Calculated properties

According to r2SCAN on r2SCAN+rVV10 geometries, the reaction Si-O + H2 → Si-H + H-O of one molecule with one Si-O bond in amorphous-phase ZrSiO4 (on average for 3 bonds taken as representative) (remark: barely checked against measurements; a learned potential made the glass; probably about 0.2 eV too low, to judge by coupled cluster on molecules; the search is unsure in glasses with a metal; at some sites the attacked bond doesn't fully break) has a transition-state energy relative to the gas-phase molecule and pristine glass of 2.58 eV.

According to PBEsol on HSE06 geometries, Al-site Ca in wurtzite AlN (charge 0, spin 1/2, about Cs symmetry, nucleus: N with 3 Al at 1.90 to 1.94 Å and 1 Ca at 2.22 Å, with the most spin) has a ¹⁴N isotropic hyperfine coupling constant of 14.6 MHz, an axial part b of the ¹⁴N hyperfine interaction (A∥ = a_iso + 2b) of 24.9 MHz, a quadrupolar coupling constant CQ for nitrogen-14 of 3.15 MHz and a N↑ − N↓ in the atom's Voronoi cell of 0.530 electrons.

According to r²SCAN, P trapped at a vacancy of Rh in RhSi [No. 62] (5 Rh and 3 Si around P, with one Si hop giving V_Si + Si_Rh) has a minimum P-Rh distance of 2.32 Å, a minimum P-Si distance of 2.60 Å and a P–vacancy distance (vacancy on the nearest ideal Si site) of 0.12 Å.

According to binary-encounter-Bethe (BEB) theory on G0W0 levels//ωB97X-D3(BJ), gaseous SiMe2(OH)2 (name: dihydroxydimethylsilane) (remark: this method missed its lab check) has a maximum of the total ionization cross section σ_ion(E) for electron collisions of 13.2 Å².